Calculated properties

Calculations on substitutional Al on the Hf site complexed with substitutional In on the Hf site in monoclinic HfO2 (charge -2, atom: In with 7 O at 2.11 to 2.54 Å, part of the defect) with r²SCAN yield a ground-state Bader charge of In of 1.99 e.
Calculations on an In atom dissolved interstitially in amorphous WO3 (charge state +3, ground-state site in each structural model, averaged over models) with r²SCAN (remark: a learned potential made the glass) yield a Bader charge of In of 2.13 e and a spin moment of the whole cell (N↑ − N↓) of 0.0 μB.
Calculations on a surface In atom (bonded to 5 O, and to Cl of the adsorbate; 1.1 Å below the adsorbate-free surface's top heavy atom; one of 3 alike) beside reacted HfCl4 (split into Cl3Hf (on In and O) and Cl (on In)) on pristine bixbyite-type In2O3(111) (surface concentration Γ = 0.56 nm⁻²) with r²SCAN on r²SCAN+rVV10 geometries (remark: other products may be lower) yield a ground-state Bader charge of In of 1.88 e, a Q_Bader of In (final state, incl. core-hole charge) of 2.31 e and a difference between the highest and lowest initial-state In 3d5/2 shifts of like atoms of 0.20 eV.
With r²SCAN+rVV10, we obtain for one In atom on free-standing pristine monolayer h-BN, at 2% biaxial tension (where it lands) a Bader charge of In of 0.07 e, a Hirshfeld atomic spin moment, In of 0.79 μB, a spin moment of the whole cell (N↑ − N↓) of 1 μB, a minimum In–N distance of 2.96 Å and a minimum In–B distance of 3.24 Å.
Calculations on substitutional In on the Ga site complexed with substitutional Li on the Ga site in monoclinic Ga2O3 (charge -2, on the Ga site with 6 O at 1.94 to 2.07 Å, atom: In with 6 O at 2.10 to 2.22 Å, part of the defect) with r²SCAN yield a ground-state Bader charge of In of 1.97 e.
Calculations on substitutional Nb on the In site in InP (charge +2, atom: In with 4 P at 2.54 to 2.66 Å, 4.2 Å from the defect) with r²SCAN yield a ground-state Bader charge of In of 0.83 e and a shift in the QTAIM atomic charge of In from its value in the defect-free crystal of 0.01 e.
Calculations on In on Ru's site in amorphous Ru72B28 (mean over sites) with r²SCAN (remark: a learned potential made the glass) yield a Bader charge of In of 0.70 e, a Bader atomic volume of In of 13.5 Å³, a local magnetic moment of In of 0 μB and a nearest-neighbor distance of In of 2.46 Å.
With r²SCAN on r²SCAN+rVV10 geometries, we obtain for an In atom (in C10H14InO4; bonded to 4 O, and to 2 O of the surface) of the adsorbed product of the step O-H* + In(acac)3 → O-In(acac)2* + Hacac on hydroxylated wurtzite ZnO(0001) with a bridging OH density of 5.6 × 10¹⁴ cm⁻² (surface concentration Γ = 0.92 nm⁻²) (remark: the slab has an unscreened polarization field; the product may have lower forms) a ground-state Bader charge of In of 2.01 e, a Q_Bader of In (final state, incl. core-hole charge) of 2.47 e and a Bader electrons gained by the adsorbate upon core-hole creation (overestimates the charge transfer) of 0.28.